Simulation summary

[rev-vdW-DF2] reaction Ir(C2H4)2(acac)* → Ir(C2H4)(acac)* + C2H4* on Ir(211) precovered with 2.2 B per nm², 1.82 nm² cell, acac: acetylacetonate (remark: DFT didn't follow the whole path): Ir-C distance in the transition state (breaking bond) = 2.11 Å, magnitude of the transition state's imaginary frequency (rigid slab) = 288 cm-1, net Bader charge on the adsorbate in the transition state = -0.09 e, zero-point correction to the forward barrier = -0.02 eV